Calculations on a Mo_In center (site 2 of 3) in rhombohedral In3GaO6 in R3, #146 (site fraction 1/12) with DFT-PBEsol (remark: doubtful: the moment doesn't fit the electron count, so bands are partly filled on this k-mesh) yield a net spin moment of the cell of 2.483 μB and a largest spin moment on one atom of 1.947 μB.

With PBE+D3(BJ), we obtain for a sheet of NbSe2 in P63/mmc (5 layers) a cleavage energy of 0.58 J/m2.

With PET-MAD-S 1.6 (machine-learned potential), we obtain for the (010) surface plane of monoclinic Hf5NbC6 in C2/m, #12 (film 4.9 angstroms in thickness) a surface energy of 3.89 J/m2.

With DFT-PBE, we obtain for a neutral Va_O center (site 2 of 6) in tetragonal Ba2SrTi3O9 in P4mm, #99 (30-atom supercell) a largest shift of a host atom of 0.355 Å.

With PBE+D2, we obtain for the (100) surface plane of B27 TiSi (film 6.5 angstroms in thickness) (remark: doubtful) a density of states within about 0.2 eV of the Fermi level of 0.553 states/eV per atom.

Calculations on the (001) surface plane of monoclinic Mg2ZnSi2 in P2/c, #13 (film 6.7 angstroms in thickness) with DFT-r2SCAN yield a surface energy of 0.84 J/m2.

With DFT-HSE06, we obtain for a freestanding sheet of InAlS2 (remark: doubtful) an electron affinity of 4.58 eV.

Calculations on the (11-20) surface plane of trigonal LiBSe2 in P3m1, #156 (film 3.5 angstroms in thickness) with DFT-PBE yield a calculated band gap of 2.27 eV.

With DFT-PBEsol, we obtain for Bi substituting for Ge in WGeSi in I4mm (1 in 9) a density of states within about 0.4 eV of the Fermi level of 0.219 states/eV per atom.

With DFT-PBEsol, we obtain for orthorhombic Mg2Cd2SnSiO8 in Imm2, #44 a mean distance from Cd to its 6 nearest neighbours of 2.265 Å.

Calculations on a sheet of Sn4SeS3 in Pm (1 layer) with DFT-r2SCAN yield a hole mass (harmonic mean over directions) of 0.230 m_e.

With AM05, we obtain for monoclinic PtNiSi2 in Pm, #6 (remark: doubtful: it includes the strain energy of another functional's geometry) a formation energy of -0.67 eV/atom.